DFT results

HSE06 ΔSCF on r²SCAN geometries gives an O atom (neighbours Zn at 1.98 Å (which has 5 O), Zn at 2.09 Å (4 O), In at 2.14 Å (4 O), In at 2.36 Å (3 O); 3.03 Å from the defect) at an O vacancy holding one H (charge -1; as H on metal; the missing O was bonded to 2 In, 1 Ga and 1 Zn; nearest metals Zn at 1.6 Å, Ga at 2.2 Å, In at 2.4 Å, Ga at 3.1 Å and In at 3.3 Å) in amorphous form of InGaZnO4 (remark: not checked against measurements; a learned potential made the glass; metals trap two of the electrons, and in HSE06 such forms are almost never as stable as charge +1; without the cell's charged background, about 0.2 eV higher per unit of positive charge) an E_B(O 1s) − ⟨E_B(O 1s, defect-free film)⟩ of -0.23 eV.